DFT results

LDA predicts that RuSi (P-6m2, hexagonal) has a formation enthalpy of -0.54 eV/atom. In experiments on RuSi (phase not stated), the formation enthalpy is -0.438 eV/atom (298 K).
PBE0@PBE gives a 2D sheet of ZrSn3S8 an ionization energy of 7.61 eV.
optB88-vdW predicts that SrCaTi2O6 (I-42m) (-4.5% biaxial strain in the (001) plane, other dimensions held) has a directionally averaged hole effective mass (harmonic mean) of 0.893 mₑ, a strain energy of 65.18 meV atom⁻¹ and an average in-plane stress (σ_xx + σ_yy)/2 (tensile > 0) of -21.74 GPa.
PET-MAD-S 1.6 (machine-learned potential) gives ScGaInAlO6 (Cm, monoclinic) (+0.8% axial strain in the [010] direction) a volume of 11.8 Å3/atom.
GFN1-xTB (tight binding) predicts that rock-salt GaN has a relative total energy (P63mc phase taken as zero) of 172.1 meV atom⁻¹.
PBE predicts that W3FeB8 (P3m1, trigonal) has a volume of 8.9 Å3/atom.
PBEsol predicts that CaCl2-type CaBr2 (+2.4% isotropic strain within the (100) plane) has a lowest optical-branch frequency at the BZ center (negative for an imaginary mode) of 36.51 cm⁻¹.
MS2 gives ordered Mg0.5Zn0.5O (P3m1, trigonal) (P3m1 ordering, 17% unlike pairs) a calculated band gap E_g of 1.47 eV. When Mg0.5Zn0.5O (alloy) is measured, the band gap is 4.5 eV (film, metastable solid solution).
RPBE gives ReO3 (P6_322, hexagonal) (+1.5% isotropic strain within the (0001) plane) a near-Fermi-level density of states (DOS, window half-width ≈ 0.2 eV) of 0.238 states/eV per atom, a strain energy of 4.395 meV atom⁻¹ and an average in-plane stress (σ_xx + σ_yy)/2 (tensile > 0) of 4.274 GPa.
PBEsol gives cubic SrVO3 (Pm-3m) (no spin) a calculated band gap E_g of 0.00 eV.
HSE06 gives Sr2TiRuO6 (P4/mmm) (at 6 GPa) (remark: doubtful) a net spin moment of 0.20 Bohr magnetons per atom.
PBE predicts that ZrVN2 (Pmmm) has a formation enthalpy of -1.30 eV/atom.